First-principles data

| crystal | symmetry | system | functional | remark | result |
|---|---|---|---|---|---|
| MoRu4Co | R3 | +1.6% biaxial strain in the (0001) plane | r2SCAN meta-GGA | without LO-TO splitting | ω_max(Γ) 246 cm^-1 |
| PtZr3S3Se5 | P3m1, trigonal | - | HSE06 hybrid DFT | - | calculated E_g (direct) 1.289 eV; hole conductivity effective mass (directional harmonic mean) 0.286 m_0 |
| Co4LuY3 | Cm, monoclinic | - | PET-MAD-S 1.6 (machine-learned potential) | - | lowest ω_opt(Γ) (< 0 if imaginary) 86.26 cm^-1 |
| HfWS2Te2 | P3m1 | - | DFT-LDA | - | E_form -0.75 eV/atom |